Task: estimate the r2SCAN meta-GGA result for V3Ta2CN4 [I4/mmm] (remark: doubtful: it includes the strain energy of another functional's geometry).
Answer: energy of formation -0.99 eV/atom

Task: estimate the DFT (PBEsol) result for IrPt3Ge4 [Pm].
Answer: density 13.94 g/cm³, mean distance to the nearest neighbour 2.468 Å, lattice constant a 5.617 Å, lattice constant b 3.704 Å, lattice constant c 6.112 Å and β of the conventional cell 90.21 °

Task: estimate the PET-OMat-S (machine-learned potential) result for CuLiRbBr4 [I-4m2] (remark: without LO-TO splitting).
Answer: top optical phonon 217 cm-1

Task: estimate the r2SCAN meta-GGA result for SnPbSSe [Amm2] (at p = 4 GPa).
Answer: lattice constant a 4.180 Å, lattice constant b 4.126 Å, lattice constant c 11.43 Å, density 7.362 g/cm³, mean distance to the nearest neighbour 2.689 Å and shortest distance from Pb to its first shell of neighbours 2.754 Å

Q: What does PET-OMAD-S (machine-learned potential) give for CuAu-ordered GaP0.5As0.5 [P-4m2]?
A: The volume is 21.4 Å³/atom.

Task: estimate the DFT (PBEsol) result for AlInO3 [R3c] (+0.75% [1-100] uniaxial strain).
Answer: lattice constant a 5.176 Å, lattice constant c 13.31 Å, density 6.153 g/cm³, mean distance to the nearest neighbour 1.936 Å, shortest distance from O to its first shell of neighbours 1.889 Å and longest distance from O to its first shell of neighbours 2.295 Å

Task: estimate the GFN1-xTB (tight binding) result for ordered MoS1.25Se0.75 [Pm] (35% unlike-species pairs, Pm ordering) (remark: doubtful: it relaxed to a cell whose proportions differ from the given one's by over 8%).
Answer: energy relative to the Pm order with 50% unlike pairs 4.795 meV/atom

Task: estimate the BLYP result for Ga2BiYO6 [R3].
Answer: calculated smallest direct gap 2.821 eV

Task: estimate the DFT (PBEsol) result for VTi3O8 [Cmmm] (biaxially strained by +2.4% in the (001) plane) (remark: doubtful).
Answer: density of states within about 0.4 eV of the Fermi level 0.292 states/eV per atom and spin polarisation near the Fermi level 81.75 %

Task: estimate the DFT (PBE) result for a freestanding sheet of tungsten(IV) telluride (uniaxial strain of +0.8% in the sheet plane, transverse to the shortest primitive vector).
Answer: calculated smallest direct gap 0.970 eV

Q: What does RPBE give for TaSiC2 [P3m1]?
A: The density of states within about 0.4 eV of the Fermi level is 0.318 states/eV per atom.

Q: What does DFT (PBEsol) give for NaAgClBr [R3m]?
A: The energy of formation is -1.07 eV/atom.

Task: estimate the DFT (PBE) result for CuH [P63mc] (+2% biaxial strain in the (10-10) plane).
Answer: lowest optical phonon at the zone centre (negative if imaginary) 82.79 cm⁻¹

Task: estimate the PET-OMat-S (machine-learned potential) result for t-zirconium(IV) oxide.
Answer: bulk modulus 169 GPa
In the lab, ZrO2 (phase not stated) shows a bulk modulus of 212 GPa.

Q: What does r2SCAN meta-GGA give for SnHfO4 [Pnc2]?
A: The mean electron mass is 0.45 m_e.

Q: What does PET-OMat-S (machine-learned potential) give for Zn3Cs2N2S [P6/mmm]?
A: The volume is 30.7 Å³/atom.

Task: estimate the rev-vdW-DF2 result for FeZnSe2 [P-4m2].
Answer: lattice constant a 3.967 Å, lattice constant c 5.375 Å, density 5.481 g/cm³, mean distance to the nearest neighbour 2.481 Å, shortest distance from Se to its first shell of neighbours 2.481 Å and longest distance from Se to its first shell of neighbours 2.481 Å

Task: estimate the DFT (PBEsol) result for YNaGe2O6 [P4/mmm].
Answer: calculated band gap 1.14 eV

Task: estimate the r2SCAN meta-GGA result for ReO3-type tungstia (biaxially strained by +0.5% in the (001) plane) (remark: doubtful).
Answer: mean electron mass 0.26 m_e
Experiment gives unstrained WO3 (P21/c) an electron mass of 0.9 m_e (298 K, approximate value).

Task: estimate the DFT (PBEsol) result for ordered Mg0.25Cd0.75Te [Cm] (biaxially strained by +2.4% in the (010) plane).
Answer: calculated smallest direct gap 0.811 eV

Task: estimate the DFT (PBEsol) result for ScIn5N6 [P31m].
Answer: mean electron mass 0.13 m_e

Task: estimate the optB88-vdW result for hexagonal diamond Si [P63/mmc].
Answer: lowest optical phonon at the zone centre (negative if imaginary) 105.0 cm⁻¹

Q: What does DFT (PBEsol) give for antiperovskite NiFe3N (+1.5% [110] uniaxial strain)?
A: The density is 7.648 g/cm³, the mean distance to the nearest neighbour is 2.017 Å, the shortest distance from Ni to its first shell of neighbours is 2.617 Å, the longest distance from Ni to its first shell of neighbours is 2.677 Å and the mean transverse strain is -0.497 %.

Task: estimate the rev-vdW-DF2 result for bismuth sesquioxide [Fd-3m].
Answer: calculated smallest direct gap 2.464 eV
In the lab, Bi2O3 (β, tetragonal, P-421c) shows a band gap of 2.58 eV.